Relaxed structures from a DFT study of atomic Cl adsorbed on Al/Ni-terminated NiAl(110) precovered with 12.8 Al per nm²

They can include metastable forms and reference structures, such as a clean host or a free molecule. Learned potentials proposed many of the starting structures, and made any amorphous part.

A slab (Al44ClNi32), relaxed in rev-vdW-DF2 with the first 32 atoms held:
77
Lattice="9.9787 0 0 -3.3262 9.408 0 0 0 25" pbc="T T F"
Ni 0 0 6
Al 2.495 0 6
Ni 4.989 0 6
Al 7.484 0 6
Al -0.832 2.352 6
Ni 1.663 2.352 6
Al 4.158 2.352 6
Ni 6.652 2.352 6
Ni -1.663 4.704 6
Al 0.832 4.704 6
Ni 3.326 4.704 6
Al 5.821 4.704 6
Al -2.495 7.056 6
Ni 0 7.056 6
Al 2.495 7.056 6
Ni 4.989 7.056 6
Al 0.832 1.176 8.037
Ni 3.326 1.176 8.037
Al 5.821 1.176 8.037
Ni 8.316 1.176 8.037
Ni 0 3.528 8.037
Al 2.495 3.528 8.037
Ni 4.989 3.528 8.037
Al 7.484 3.528 8.037
Al -0.832 5.88 8.037
Ni 1.663 5.88 8.037
Al 4.158 5.88 8.037
Ni 6.653 5.88 8.037
Ni -1.663 8.232 8.037
Al 0.832 8.232 8.037
Ni 3.326 8.232 8.037
Al 5.821 8.232 8.037
Al 0.841 4.706 10.038
Al 2.496 7.047 10.038
Al -2.496 7.065 10.039
Ni 0 7.056 10.017
Al -0.841 9.406 10.039
Ni 4.994 0.006 10.057
Al 7.493 0.011 10.078
Al 9.14 2.339 10.078
Ni 1.663 2.352 10.082
Al 4.165 2.365 10.078
Ni 6.652 2.352 10.087
Ni 3.324 4.706 10.089
Al 5.812 4.693 10.078
Ni 8.311 4.698 10.057
Ni 4.989 7.056 10.082
Ni -3.324 9.406 10.089
Al -0.808 5.914 12.049
Ni 1.7 5.854 12.048
Al 0.808 8.198 12.049
Ni -1.7 8.258 12.049
Ni 3.305 1.129 12.054
Al 5.802 1.149 12.127
Al 0.824 1.198 12.149
Ni 8.293 1.192 12.143
Al 2.503 3.506 12.149
Ni 5.012 3.512 12.143
Ni 0.021 3.574 12.054
Al 7.503 3.555 12.127
Al 4.181 5.88 12.149
Ni 6.689 5.915 12.054
Ni 3.289 8.197 12.054
Al 5.797 8.232 12.149
Al 0.681 4.819 14.115
Al -2.336 6.953 14.116
Al 2.336 7.159 14.116
Al -0.681 9.293 14.116
Al 4.017 2.18 14.159
Al -0.691 2.524 14.159
Al 5.936 4.894 14.159
Al 4.042 9.218 14.159
Al 9.956 0.016 14.637
Al 6.652 2.352 14.58
Al 3.349 4.688 14.637
Al 0 7.056 15.495
Cl 0.001 7.054 17.63

A slab (Al44ClNi32), relaxed in rev-vdW-DF2 with the first 32 atoms held:
77
Lattice="9.9787 0 0 -3.3262 9.408 0 0 0 25" pbc="T T F"
Ni 0 0 6
Al 2.495 0 6
Ni 4.989 0 6
Al 7.484 0 6
Al -0.832 2.352 6
Ni 1.663 2.352 6
Al 4.158 2.352 6
Ni 6.652 2.352 6
Ni -1.663 4.704 6
Al 0.832 4.704 6
Ni 3.326 4.704 6
Al 5.821 4.704 6
Al -2.495 7.056 6
Ni 0 7.056 6
Al 2.495 7.056 6
Ni 4.989 7.056 6
Al 0.832 1.176 8.037
Ni 3.326 1.176 8.037
Al 5.821 1.176 8.037
Ni 8.316 1.176 8.037
Ni 0 3.528 8.037
Al 2.495 3.528 8.037
Ni 4.989 3.528 8.037
Al 7.484 3.528 8.037
Al -0.832 5.88 8.037
Ni 1.663 5.88 8.037
Al 4.158 5.88 8.037
Ni 6.653 5.88 8.037
Ni -1.663 8.232 8.037
Al 0.832 8.232 8.037
Ni 3.326 8.232 8.037
Al 5.821 8.232 8.037
Al 5.824 4.709 10.034
Al 7.481 7.052 10.034
Ni 4.985 0.003 10.083
Al 7.491 0.021 10.055
Ni 1.667 2.349 10.083
Al 9.14 2.331 10.055
Al 4.16 2.356 10.059
Ni 6.65 2.362 10.075
Ni -1.652 4.697 10.08
Al 0.849 4.718 10.056
Ni 3.336 4.705 10.075
Al 2.477 7.042 10.056
Ni -0.01 7.055 10.075
Ni 4.978 7.064 10.08
Al -0.834 9.405 10.06
Ni 6.654 9.399 10.075
Ni 0.017 3.516 12.014
Ni 5.025 3.578 12.034
Ni -1.699 8.182 12.034
Ni 3.309 8.245 12.014
Al 0.834 1.172 12.122
Ni 3.326 1.177 12.118
Al 5.819 1.181 12.122
Ni 8.316 1.176 12.135
Al 2.499 3.529 12.122
Al 7.507 3.529 12.13
Al -0.826 5.859 12.13
Ni 1.663 5.88 12.139
Al 4.151 5.901 12.13
Ni 6.652 5.88 12.052
Al 0.826 8.233 12.121
Al 5.798 8.23 12.13
Al 2.499 0.006 14.057
Al 4.152 2.348 14.058
Al -0.693 2.444 14.132
Al 0.79 4.541 14.133
Al 5.89 4.803 14.137
Al 7.414 6.956 14.137
Al 2.536 7.221 14.133
Al 4.018 9.317 14.132
Al 6.748 2.384 14.668
Al 3.323 4.807 14.667
Al 0.002 6.957 14.665
Al 6.555 9.376 14.666
Cl 3.324 1.179 15.928

A slab (Al44ClNi32), relaxed in rev-vdW-DF2 with the first 32 atoms held:
77
Lattice="9.9787 0 0 -3.3262 9.408 0 0 0 25" pbc="T T F"
Ni 0 0 6
Al 2.495 0 6
Ni 4.989 0 6
Al 7.484 0 6
Al -0.832 2.352 6
Ni 1.663 2.352 6
Al 4.158 2.352 6
Ni 6.652 2.352 6
Ni -1.663 4.704 6
Al 0.832 4.704 6
Ni 3.326 4.704 6
Al 5.821 4.704 6
Al -2.495 7.056 6
Ni 0 7.056 6
Al 2.495 7.056 6
Ni 4.989 7.056 6
Al 0.832 1.176 8.037
Ni 3.326 1.176 8.037
Al 5.821 1.176 8.037
Ni 8.316 1.176 8.037
Ni 0 3.528 8.037
Al 2.495 3.528 8.037
Ni 4.989 3.528 8.037
Al 7.484 3.528 8.037
Al -0.832 5.88 8.037
Ni 1.663 5.88 8.037
Al 4.158 5.88 8.037
Ni 6.653 5.88 8.037
Ni -1.663 8.232 8.037
Al 0.832 8.232 8.037
Ni 3.326 8.232 8.037
Al 5.821 8.232 8.037
Al 2.511 0.006 10.025
Ni 6.625 2.361 10.013
Al 0.839 4.715 10.032
Al -2.481 7.044 10.031
Ni -3.304 9.381 10.039
Ni 5.013 0.016 10.056
Al 7.517 0.025 10.138
Al 9.121 2.307 10.09
Ni 1.646 2.354 10.069
Al 4.155 2.376 10.086
Ni 3.318 4.715 10.063
Al 5.798 4.678 10.081
Ni 8.31 4.665 10.064
Ni 0.013 7.065 10.06
Al 2.51 7.071 10.056
Ni 5 7.065 10.082
Ni 0.038 3.564 12.012
Ni 1.662 5.897 12.022
Ni 6.687 5.882 12.008
Ni -1.616 8.239 11.971
Ni 3.292 1.135 12.058
Al 0.767 1.18 12.085
Al 5.827 1.178 12.054
Al 2.514 3.503 12.128
Al 7.519 3.483 12.083
Al 4.187 5.84 12.121
Al -0.827 5.879 12.121
Al 0.844 8.237 12.139
Ni 3.326 8.186 12.129
Al 5.823 8.223 12.142
Ni 5.003 3.484 12.271
Ni 8.234 1.021 12.757
Al 2.368 0.054 14.128
Al 0.887 4.685 14.103
Al 2.544 6.888 14.125
Al 7.464 7.08 14.065
Al 4.118 1.99 14.205
Al -0.621 2.639 14.19
Al 5.997 4.945 14.161
Al 3.471 9.263 14.358
Al 6.707 2.467 14.498
Al 9.719 0.041 14.575
Al 3.496 4.465 14.688
Al 0.002 7.09 14.737
Cl 4.866 8.983 16.288
